Calculated properties

With r2SCAN meta-GGA, we obtain for CsMgAlF6 [Imma, No. 74] a net spin moment of 0.0 μB/atom. With r2SCAN meta-GGA, we obtain for Ru16Ge7Si9 [R3, No. 146] a net spin moment of 0.0 μB/atom. With r2SCAN+U, we obtain for Cu3TaO4 [I23, No. 197] a net spin moment of 0.0 μB/atom. Calculations on AuBr [F-43m] with r2SCAN+rVV10 yield a net spin moment of 0.0 μB/atom. With r2SCAN meta-GGA, we obtain for Na3YSi6O15 [C2/m, No. 12] a net spin moment of 0.0 μB/atom. Calculations on Mo2SiP [P-6m2, No. 187] with r2SCAN meta-GGA yield a net spin moment of 0.0 μB/atom. With DFT (PBEsol), we obtain for V4WB2P2 [Cmce, No. 64] a net spin moment of 0.0 μB/atom. With r2SCAN+U, we obtain for NaCu3O2 [R-3m] a net spin moment of 0.0 μB/atom. Calculations on Ca5Bi2O5 [P4/mmm, No. 123] with rev-vdW-DF2 yield a net spin moment of 0.0 μB/atom. With r2SCAN meta-GGA, we obtain for DyCuSi [P63/mmc, No. 194] (remark: 4f moments left out) a net spin moment of 0.0 μB/atom. Calculations on KCaTa2O6 [Pmn21] with r2SCAN meta-GGA yield a net spin moment of 0.0 μB/atom. With r2SCAN meta-GGA, we obtain for CaTiV2O8 [P21/m, No. 11] a net spin moment of 0.0 μB/atom. Calculations on BiVTeO6 [P21212, No. 18] with r2SCAN meta-GGA yield a net spin moment of 0.0 μB/atom. With r2SCAN meta-GGA, we obtain for Sc2Se [P-3m1, No. 164] a net spin moment of 0.0 μB/atom. Calculations on CdInPS [R3m] with HSE06 hybrid DFT yield a net spin moment of 0.0 μB/atom. Calculations on Ba4Zr2SnTeO12 [R3, No. 146] with r2SCAN meta-GGA yield a net spin moment of 0.0 μB/atom. Calculations on ZrNbAl6 [Fm-3m] with r2SCAN meta-GGA yield a net spin moment of 0.0 μB/atom. With r2SCAN meta-GGA, we obtain for InGa10N11 [Imm2, No. 44] a net spin moment of 0.0 μB/atom. Calculations on CaTiGe2Se6 [R3, No. 146] with r2SCAN meta-GGA yield a net spin moment of 0.0 μB/atom. Calculations on Nb3Be2Si2 [Immm, No. 71] with r2SCAN meta-GGA yield a net spin moment of 0.0 μB/atom. Calculations on ZrCoBe [P63/mmc, No. 194] with r2SCAN+rVV10 yield a net spin moment of 0.0 μB/atom. With r2SCAN meta-GGA, we obtain for manganese difluoride [Fm-3m, No. 225] a net spin moment of 0.0 μB/atom. With HSE06 hybrid DFT, we obtain for BeTaBO5 [P21/c, No. 14] a net spin moment of 0.0 μB/atom. Calculations on Cs3CdGaS4 [P212121, No. 19] with HSE06 hybrid DFT yield a net spin moment of 0.0 μB/atom. With r2SCAN meta-GGA, we obtain for Nb5PS4 [P-6m2, No. 187] a net spin moment of 0.0 μB/atom. With r2SCAN+U, we obtain for InWO4 [C2/m, No. 12] a net spin moment of 0.0 μB/atom. With r2SCAN meta-GGA, we obtain for GeNb3O3Br8F [P1, No. 1] a net spin moment of 0.0 μB/atom. Calculations on dithallium pentasulfide [P212121, No. 19] with r2SCAN+rVV10 yield a net spin moment of 0.0 μB/atom. Calculations on InS [R3m] with r2SCAN meta-GGA yield a net spin moment of 0.0 μB/atom. Calculations on LiBaSb [P63/mmc, No. 194] with r2SCAN+rVV10 yield a net spin moment of 0.0 μB/atom. With r2SCAN meta-GGA, we obtain for Hf3Ti2TaN6 [Cm, No. 8] a net spin moment of 0.0 μB/atom. Calculations on Zn4GeO6 [P3] with HSE06 hybrid DFT yield a net spin moment of 0.0 μB/atom.